## Ba3Ge4Se in P63mc
r2SCAN results
energy of formation: -0.9 eV per atom

## LiBaMgInSe4 in I-4
r2SCAN results
energy of formation: -1.5 eV per atom

## Mo15S19 in P63/m
r2SCAN results
energy of formation: -0.7 eV per atom

## Sc2Ge2O7 in C2/c
r2SCAN results
energy of formation: -2.8 eV per atom

## Mo3CrC4 in P-6m2
r2SCAN results
energy of formation: 0.0 eV per atom

## CdTe in Pbca
r2SCAN+rVV10 results
energy of formation: -0.5 eV per atom
experiment: CdTe (F-43m): formation enthalpy = -102.6 kJ/mol (298 K)

## Sr6Ru5O18 in P21/c
r2SCAN results
energy of formation: -2.1 eV per atom

## CuNi14CoTh16N32 in Cm
r2SCAN results
energy of formation: -1.1 eV per atom

## Zn2SeS in Pna21
r2SCAN results
energy of formation: -0.9 eV per atom

## Ti6N7 in P3, NM calculation
r2SCAN results
energy of formation: -1.8 eV per atom

## ThCoGe2 in Cmcm
r2SCAN results
energy of formation: -0.6 eV per atom

## MnFe4As4 in I4/m
r2SCAN results
energy of formation: -0.1 eV per atom

## Ti2Fe2Ru2AlSiH in Pmmm
r2SCAN results
energy of formation: -0.5 eV per atom

## Cs2In2O3(O2) in C2
r2SCAN results
energy of formation: -1.4 eV per atom

## Cs2NiPt3Ge4 in C222
r2SCAN results
energy of formation: -0.4 eV per atom

## Sr3Cd2As2Se2 in R-3m
r2SCAN+rVV10 results
energy of formation: -1.5 eV per atom

## ScSbS3 in Pnma
r2SCAN results
energy of formation: -1.2 eV per atom

## Ti2B3 in Cmcm
r2SCAN results
energy of formation: -1.0 eV per atom

## NaNO3 in P21/m
r2SCAN+rVV10 results
energy of formation: -1.0 eV per atom
experiment: NaNO3 (R-3c): formation enthalpy = -467 kJ/mol (298 K)

## WMoB2 in I41md
r2SCAN results
energy of formation: -0.5 eV per atom

## B3Se2S in P-3m1
r2SCAN+rVV10 results
energy of formation: -0.3 eV per atom

## La4Gd12Al16O47 in Pm
r2SCAN results
energy of formation: -3.5 eV per atom

## YMoN3 in C2/c
r2SCAN results
energy of formation: -1.1 eV per atom

## RhIr2 in P-3m1
r2SCAN results
energy of formation: 0.0 eV per atom

## Hf2Zr5B4N4 in P3m1
r2SCAN results
energy of formation: -1.4 eV per atom

## LiMgAl3TiSi2O12 in P21
r2SCAN results
energy of formation: -3.1 eV per atom

## CuMg2O3 in P21/c
r2SCAN+U+rVV10 results
energy of formation: -2.3 eV per atom

## Pb12Ti11TcO35Cl in P4mm
r2SCAN results
energy of formation: -2.4 eV per atom

## Ca9Fe2N8 in C2/m
r2SCAN results
energy of formation: -0.9 eV per atom

## Tl2UO4 (thallium uranate) in Cmce
r2SCAN results
energy of formation: -2.3 eV per atom

## Ti2CBi in P63/mmc
r2SCAN+rVV10 results
energy of formation: -0.6 eV per atom

## Li2Al2VO5 in P2/c
r2SCAN+U results
energy of formation: -2.8 eV per atom